Simulation summary

Formula, Space group, Functional, Result
BNb2S MAX phase, -, r2SCAN+D4, crystal elongation from the Wulff construction 1; equilibrium morphology flatness 1.32; relative area of the most exposed facet family in the Wulff construction 38 %; average surface energy of the equilibrium crystal shape 2.05 J/m²; formation energy at a particle size of 5 nm -0.821 eV/atom; equilibrium crystal shape (ECS) sphericity Ψ 0.92
tetragonal Ba4C2CuNaO10, "I-42m, tetragonal", DFT-HSE06, theoretical minimum vertical gap between the valence and conduction bands 3.54 eV; theoretical electronic band gap Eg with SOC included 2.86 eV; volumetric mass density 5.18 g/cc; decomposition energy (negative if stable) -30 meV/atom